DFT results

Task: estimate the DFT-r2SCAN result for an O atom (bonded to 1 In and 2 Ga; 2.62 Å from the defect) at interstitial H (charge -1; as H on metal; nearest metals Ga at 1.6 Å, Zn at 2.5 Å, Zn at 2.8 Å, Ga at 3.1 Å and Ga at 3.2 Å) in melt-quenched amorphous InGaZnO4 (quench rate 270 K/ps) (remark: such values missed their lab check; a learned potential made the glass; usually not the lowest form at this charge; the sign means little, as η is near 1).
Answer: C_Q(¹⁷O) 5.98 MHz and quadrupolar asymmetry parameter ηQ 0.94